Formula  Symmetry  Theory  Formation energy [eV/atom]
Ni3CuSn3  Cm, no. 8  DFT-r2SCAN  -0.05